First-principles data

Calculations on AlMe2(OiPr) adsorbed on fluorinated bixbyite Y2O3(111), with 3.1 bridging F per nm² (coverage 0.52 per nm², intact) with ωB97M-V//r²SCAN+rVV10 (remark: not checked against measurements; counts from the monomer, though the vapour can be largely dimers) yield an adsorption energy, defined as E(adsorbate/surface) − E(surface) − E(free adsorbate) of -3.46 eV.

Calculations on the reactant complex of the gas-phase abstraction Rh(MeCp)(chd) + O → Rh(cyclo[CH2CHCHCHCHCH])(MeCp) + OH (triplet; chd: 1,3-cyclohexadiene) with ωB97M-V//ωB97X-D3(BJ) (remark: not checked against measurements) yield a relative enthalpy ΔH at 298 K (isolated reactants taken as zero) of -170.3 kJ/mol.

Calculations on a C atom (in C9H17N2Zr; bonded to 3 H and N; one of 4 alike) of the adsorbed product of the step N-H* + ZrCp(NMe2)3 → N-Zr(C5H5)(NMe2)2* + HNMe2 on AlN(10-10) surface with every topmost Al capped by one NH2 and every topmost N by one H (coverage 1.08 × 10¹⁴ cm⁻²) with PBEsol ΔSCF on r²SCAN+rVV10 geometries (remark: its lab check passed, but had no case like this; the product may have lower forms) yield a C 1s BE (vs. E_vac of the adsorbate-free surface, one-point calibration to experiment) of 289.40 eV.

Calculations on the point defect Co_Ti in anatase titanium dioxide in I41/amd (charge state -1, S = 2, approximately Cs symmetry) with r²SCAN on HSE06 geometries yield a total net spin on cobalt atoms of 3.07 electrons, a total net spin on oxygen atoms of 0.83 electrons and a total net spin on titanium atoms of 0.10 electrons.

With DFT (PBEsol), we obtain for the band of the Si-O stretch of OH bonded to Si (mixed with the motion of the slab's own bonds; the highest in wavenumber of 3 such; one mode per cell) at the reacting site after the step O-H* + SiPh(OMe)3 → O-SiPh(OMe)2* + MeOH on SiO2(101) (α-cristobalite, 4.9 single silanols/nm²) (A_cell = 1.6 nm²) (remark: not checked against measurements; another conformer than in r2SCAN+rVV10; the product may have lower forms; rough, from few k-points) an IR intensity per cell summed over both in-plane directions of 40 km/mol.

Calculations on an In atom (bonded to 6 O; 3.07 Å from the defect) at an O vacancy (charge +2; the missing O was bonded to 4 In; nearest metals In at 2.2 Å, In at 2.5 Å, In at 2.5 Å, In at 2.6 Å and In at 3.1 Å) in amorphous oxide with a metal composition of In:Ga:Zn = 4:1:1 with HSE06 on r²SCAN geometries (remark: such values missed their lab check, which had only other elements; a learned potential made the glass) yield a quadrupole coupling constant C_Q of ¹¹⁵In of -163 MHz.

Calculations on the Nb_Hf–N_i center in monoclinic hafnia (charge -1, spin 1/2, about C1 symmetry, nucleus: O with 1 N at 1.43 Å, 1 Nb at 2.00 Å and 3 Hf at 2.44 to 2.86 Å, part of the defect, 2.0 Å from the atom with the most spin) with HSE06 hybrid DFT (remark: this charge is never the stable one) yield a ¹⁷O principal hyperfine coupling constant (smallest in magnitude) of -0.36 MHz, a ¹⁷O principal hyperfine coupling constant (middle by magnitude) of -2.64 MHz, a ¹⁷O HFC principal value Aii (greatest in magnitude) of 6.18 MHz and a core-polarization contribution to the ¹⁷O isotropic hyperfine coupling constant of -2.35 MHz.

With ωB97M-V/SMD//B3LYP-D4 with no outer waters, we obtain for the VF5(OH)²⁻ ion in water solution (octahedral, S = 1/2) a smallest Wiberg bond order among the V–F bonds of 0.46, a max. WBI(V–F) of 0.64 and a WBI(V–OH) of 0.77.

Calculations on a substrate-free ZrO2 film 6 cation layers thick, cut parallel to the (100) plane of the cubic Fm-3m crystal (2 H2O(ads) per side per cell, cell area 26 Å²) with one-shot HSE06 on r²SCAN+rVV10 orbitals and geometries (remark: the same calculation in r2SCAN+rVV10 missed its lab check; the film left that phase as it relaxed, and what it became depends on the search; the bare film was held to its symmetry) yield an integral adsorption energy per H2O, starting from the uncovered film (negative for exothermic uptake) of -2.089 eV.

Calculations on the aqueous cleavage of the Si-N bond of Si(NH2)3-NH2 (a cluster model of silicon nitride) by HF2⁻ (no further explicit waters, etchant at 1 mol/L, associative path) with LC-ωPBE-D3(BJ)/SMD//B3LYP-D4 (remark: this method missed its lab check; the change with temperature is unreliable; with so few waters the barrier may be far off; ωB97M-V's Si-N barriers are far below those from measured etch rates) yield a log10 of the Eyring rate constant per bond (s⁻¹) at 80 °C and 1 M etchant of 1.5.

Calculations on the point defect Mg_i in rutile germania (N_defect = 1e20 cm^-3, charge state +2, free-carrier scattering omitted) with r²SCAN + T-matrix and Boltzmann transport (remark: this method missed its lab check on dopants that give free carriers; the defect's scattering is probably a little low) yield a phonon thermal conductivity normal to the c-axis at 300 K of 25.9 W/m·K and a lattice contribution to the thermal conductivity in the c direction at 300 K of 49.5 W/m·K.

Calculations on (CH3)3CNH2 adsorbed on Ru(0001) precovered with 1.9 (MeCp) per nm² (1.59 nm² cell) with r²SCAN+rVV10//rev-vdW-DF2 (remark: the same calculation in rev-vdW-DF2 missed its lab check on clean surfaces; the clean surface's cell may differ in width) yield a change in E_ads with respect to the pristine surface (positive = less strongly bound) of 0.38 eV.

Calculations on the B_Si–P_Si center in hafnon (hafnium silicate) (charge -1, spin 1/2, about C1 symmetry, nucleus: Si with 4 O at 1.62 to 1.63 Å, 5.49 Å from the atom with the most spin) with DD-PBE0 on HSE06 geometries (remark: this charge is never the stable one; the isotropic part lacks core polarization) yield an A_iso(²⁹Si) of -1.65 MHz and a b(²⁹Si) (A∥ = a + 2b) of -0.21 MHz.

With ωB97X-D3(BJ), we obtain for gaseous Cr(CO)4(PH3)⁺ (quartet, cation of: tetracarbonyl(phosphine)chromium) (remark: a ground state's spin is unsure) an energy of zero-point vibrations of 1.604 eV.

Calculations on an O vacancy near the interface of amorphous ZrO2 on amorphous Al2O3 (1.9 Å into the amorphous Al2O3 from interface 1, total charge +2, reaction: H in the O vacancy + H on a nearby anion → the vacancy + H2) with r2SCAN meta-GGA (remark: one path at one site in one model; an end point may not be fully relaxed; the reactants have a lower arrangement; the products have a lower arrangement; not checked against measurements) yield a ΔE = E_final − E_initial of 0.07 eV.

Calculations on gaseous RuMeCl2 (name: dichloro(methyl)ruthenium) with binary-encounter-Bethe (BEB) theory on Hartree-Fock orbitals with an ωB97M-V threshold (remark: not checked against measurements) yield an ionization rate constant Kiz for Maxwellian electrons at Te = 2 eV of 2.5e-16 m³/s, an ionization rate constant Kiz for Maxwellian electrons at Te = 3 eV of 2.3e-15 m³/s and an ionization rate constant Kiz for Maxwellian electrons at Te = 5 eV of 1.7e-14 m³/s.

Calculations on the point defect Cl_i in GaN (gallium nitride) (net charge +1 e) with r2SCAN meta-GGA yield an on-site spring constant k_min of chlorine in the most compliant direction of 3.9 eV/Å², an on-site force constant of Cl along the intermediate principal axis of 15.4 eV/Å² and a maximum principal value of the onsite force-constant tensor Φii of the chlorine atom of 36.2 eV/Å².

With HSE06 on r²SCAN geometries, we obtain for an O atom (bonded to 2 Ga and 1 Zn at 1.82 to 1.95 Å) in amorphous oxide with a metal composition of In:Ga:Zn = 1:3:6 (quenched sample no. 6, free of defects) (remark: such values missed their lab check; a learned potential made the glass) a ¹⁷O quadrupolar coupling constant C_Q of 4.26 MHz.

Calculations on the gas-phase abstraction pathway from SnCl4 + GeH3 to SnCl3 + GeH3Cl with ωB97X-D3(BJ) yield a S(TS) − S(separated reactants) at 298 K and 1 bar on the doublet spin surface of -111.2 J/(mol K) and a ZPVE term in the enthalpy barrier for the doublet channel with respect to infinitely separated reactants of 1.6 kJ/mol.

Calculations on the gas-phase protolysis TiCp(OH)Cl2 + H2O → TiCp(OH)2Cl + HCl with PW6B95-D3(BJ)//ωB97X-D3(BJ) (remark: the same calculation in ωB97M-V missed its lab check on activation energies; the saddle lies below the separated products) yield a ΔH‡(298 K) relative to separated reactants on the singlet surface of 30.5 kJ/mol.

With optB86b-vdW on r²SCAN geometries, we obtain for Rh solute in VN (vanadium nitride) in P-6m2 (chemical-potential range limited by precipitation of the pure elements or by vacancies forming spontaneously, without other compounds as competing phases) (remark: not checked against measurements) an activation energy for interstitial diffusion at equilibrium under V-rich conditions, referenced to the most stable site of 8.57 eV and an activation energy for interstitial diffusion at equilibrium under N-rich conditions, referenced to the most stable site of 11.30 eV.

With ωB97X-D3(BJ), we obtain for the bimolecular gas-phase exchange WBr5 + Al(CH3)3 → W(CH3)Br4 + Al(CH3)2Br a first reactant's reacting W–Br bond length of 2.39 Å, a Mayer bond index for the W-Br bond that reacts in the first reactant of 1.20, a Hirshfeld charge of W in the first reactant of 0.39 e, a d(Al–C) of the reacting bond in the second reactant of 1.96 Å, a MBO of the reacting Al–C bond in reactant 2 of 1.05 and an aluminum partial charge in reactant 2 (Hirshfeld scheme) of 0.59 e.

Calculations on the point defect Co_Sc in cubic scandia in Ia-3 (Wyckoff 8a site, 6-fold coordinated by O, mean neighbour distance 2.12 Å) with DD-RSH-CAM (remark: this method missed its lab check on levels) yield a free-to-bound emission linewidth at 300 K (electron capture in charge state 0) of 0.76 eV.

Calculations on the elementary step HCOOH(ad) → CHOH(ad) + O(ad) on acac-modified Mo(110) (ligand density 2.3 nm⁻²) (1.75 nm² cell, acac: acetylacetonate) with RPBE//rev-vdW-DF2 (remark: the layer has a lower arrangement that the search missed; any barrier to entering the layer is left out; the top lies below the separated reactants or products) yield a transition-state energy relative to the gas-phase reactant of 0.11 eV.